Task: estimate the r2SCAN with the RPA's correction result for LaPd5 [P6/mmm].
Answer: mean energy of a set of vacancies with the RPA's correction 1.39 eV

Q: What does r2SCAN with the RPA's correction give for NbPd2Pt [I-4m2]?
A: The mean energy of a set of vacancies with the RPA's correction is 2.05 eV.